anatase TiO2 in I41/amd, N on O's site next to Y on Ti's site, charge +1, spin 1/2, about Cs symmetry, nucleus: Ti with 5 O at 1.84 to 2.12 Å and 1 N at 1.98 Å, 1.98 Å from the atom with the most spin / HSE06 / principal value of A(⁴⁷Ti) with the smallest magnitude: 3.37 MHz / principal titanium-47 hyperfine parameter of intermediate magnitude: 3.60 MHz / largest-magnitude principal value of the ⁴⁷Ti hyperfine tensor: 4.18 MHz / a<sub>iso</sub>^core(⁴⁷Ti): -1.41 MHz
polar orthorhombic HfO<sub>2</sub> in No. 29, Ti-C pair (TiHf–CO), charge -1, spin 1/2, on the O site with 3 Hf at a mean 2.10 Å, about C1 symmetry, nucleus: Ti with 1 C at 1.89 Å and 6 O at 2.07 to 2.38 Å, part of the defect, 1.89 Å from the atom with the most spin / HSE06 (remark: transition-metal guests' couplings missed their lab check; this charge is never the stable one; much of the isotropic part may be the PAW potential's error; the electron may be partly the host's own; the orbital term is left out, and may be large) / principal value of A(⁴⁷Ti) with the smallest magnitude: 0.13 MHz / principal titanium-47 hyperfine parameter of intermediate magnitude: -0.96 MHz / largest-magnitude principal value of the ⁴⁷Ti hyperfine tensor: 6.66 MHz / a<sub>iso</sub>^core(⁴⁷Ti): 4.43 MHz
tetragonal O<sub>3</sub>SrTi, Mn dopant on a Ti site (MnTi), charge -2, spin 5/2, about Ci symmetry, nucleus: Ti with 6 O at 1.81 to 2.03 Å, 3.88 Å from the atom with the most spin, mean of 4 alike / HSE06 (remark: hardly checked against measurements for such a metal; some of the distortion may be the host's own) / principal value of A(⁴⁷Ti) with the smallest magnitude: -0.02 MHz / principal titanium-47 hyperfine parameter of intermediate magnitude: -0.04 MHz / largest-magnitude principal value of the ⁴⁷Ti hyperfine tensor: -0.51 MHz / a<sub>iso</sub>^core(⁴⁷Ti): 0.41 MHz
monoclinic O<sub>2</sub>Zr in No. 14, Ti-Mg pair (TiZr–MgZr), charge -1, spin 1/2, about C1 symmetry, nucleus: Ti with 7 O at 1.78 to 2.51 Å, part of the defect, 4.22 Å from the atom with the most spin / HSE06 (remark: transition-metal guests' couplings missed their lab check; this charge is never the stable one) / principal value of A(⁴⁷Ti) with the smallest magnitude: 0.02 MHz / principal titanium-47 hyperfine parameter of intermediate magnitude: 0.05 MHz / largest-magnitude principal value of the ⁴⁷Ti hyperfine tensor: -0.12 MHz / a<sub>iso</sub>^core(⁴⁷Ti): -0.03 MHz
monoclinic Ga<sub>2</sub>O<sub>3</sub>, Ti-F pair (TiGa–FO), charge +1, spin 1/2, on the O site with 3 Ga at a mean 1.91 Å and the Ga site with 6 O at a mean 2.00 Å, about C1 symmetry, nucleus: Ti with 5 O at 1.95 to 2.14 Å and 1 F at 2.14 Å, part of the defect and with the most spin / HSE06 (remark: transition-metal guests' couplings missed their lab check; much of the isotropic part may be the PAW potential's error; the orbital term is left out, and may be large) / principal value of A(⁴⁷Ti) with the smallest magnitude: 24.7 MHz / principal titanium-47 hyperfine parameter of intermediate magnitude: 30.7 MHz / largest-magnitude principal value of the ⁴⁷Ti hyperfine tensor: 81.2 MHz / a<sub>iso</sub>^core(⁴⁷Ti): 61.6 MHz
wurtzite AlN in P63mc, Si on Al's site next to Ti on Al's site, charge +1, spin 1/2, about C1 symmetry, nucleus: Ti with 4 N at 1.95 to 2.06 Å, part of the defect and with the most spin / HSE06 (remark: transition-metal guests' couplings missed their lab check; much of the isotropic part may be the PAW potential's error; the orbital term is left out, and may be large) / principal value of A(⁴⁷Ti) with the smallest magnitude: 18.5 MHz / principal titanium-47 hyperfine parameter of intermediate magnitude: 22.1 MHz / largest-magnitude principal value of the ⁴⁷Ti hyperfine tensor: 68.0 MHz / a<sub>iso</sub>^core(⁴⁷Ti): 55.5 MHz